First-principles data

crystal; symmetry; functional; remark; bulk modulus [GPa]
Fe6SnSi; P4/mmm, #123; r2SCAN; doubtful: it relaxed to a cell whose proportions differ from the given one's by over 8%; 153
Au3Cu2In; P-6m2, #187; PBEsol; -; 138
ZnPSe; Pmn2_1, #31; PBEsol; -; 68
MoIr5; Cmmm, #65; PBEsol; -; 370
LaRuRh; Imma, #74; PET-OMat-S (machine-learned potential); -; 133
ZrTi4VN6; R3, #146; PBEsol; -; 293
NaAlS2; P-3m1, #164; PET-MAD-S 1.6 (machine-learned potential); -; 62
HfNiZn2; F-43m, #216; LDA; -; 159
SrMgGa2Al; I-4m2, #119; PET-OMAD-S (machine-learned potential); -; 48
SrLi; P4/mmm, #123; PBEsol; -; 13
LiTaPtHg; F-43m, #216; PBEsol; -; 172
Ti2TaIn; P4/mmm, #123; PBEsol; -; 127
Sn5S3Se2; C2/m, #12; PBEsol; -; 59
LiBeAs; P6_3mc, #186; PET-OMAD-S (machine-learned potential); -; 67
Mn6AlGaN2; Fm-3m, #225; PET-OMat-S (machine-learned potential); -; 173
Y2Fe4SiGe3; Amm2, #38; PET-OMat-S (machine-learned potential); -; 115
Ta2Al3Si; Fmmm, #69; PET-MAD-S 1.6 (machine-learned potential); -; 100
Mg4Pd2SnGe; P-6m2, #187; PBEsol; -; 81
In2Al3As5; I-4m2, #119; PBEsol; -; 65
WMoCuAl9; P312; MACE-MPA-0 (machine-learned potential); -; 145
Pt3Cu2; R-3m, #166; HSE06; -; 216
PtAgCu3; R3m, #160; MACE-MPA-0 (machine-learned potential); -; 145
Ge5STe4; C2/m, #12; SevenNet-l3i5 (machine-learned potential); -; 48
ZrRuCoP2; I-4m2, #119; PET-OMat-S (machine-learned potential); -; 194
AuInTe2; P1, #1; HSE06; -; 15
Hf2V3Co; R-3m, #166; HSEsol; -; 192
CuCd2Zn3O6; R3, #146; PET-OMat-S (machine-learned potential); -; 106
Zr2Nb2SnGe; Cmcm, #63; HSE06; -; 144
K2MnH5; P4/mmm, #123; PET-OMat-S (machine-learned potential); not the ground state; 18
SrCaLa2Pt8; C2/m, #12; SevenNet-0 (machine-learned potential); doubtful: it relaxed to a cell whose proportions differ from the given one's by over 8%; 69
In2Bi2Se5; P-3m1; rVV10; -; 43
Be2Sn2PAs3; C2, #5; PBEsol; -; 70